Simulation summary

compound & space group & theory & electron density of states mass [m_e] & effective density of conduction states at 300 K [per cm³] & distance to the next conduction band [eV] & hole mass [m_e] & hole density of states mass [m_e] & effective density of valence states at 300 K [per cm³] \\
\hline
Er2Te4O11 & C2/c & r²SCAN & 5.0 & 2.8e+20 & 0.00 & 2.4 & 2.9 & 1.2e+20 \\